Simulation summary

Al3GaOs2 (C2, no. 5) by TPSS → volume 14.0 Å³/atom
Mo2PtSe2Te4 (P-6m2, no. 187) by HSE06 → computed band gap 0.00 eV